Computed values

Q: What does PBEsol give for CsRbHgTe (P4222)?
A: The E<sub>f</sub> is -0.7 eV atom⁻¹.